Simulation summary

- MnV2ZrO6 (R3): r2SCAN largest spin moment on one atom 4.259 μB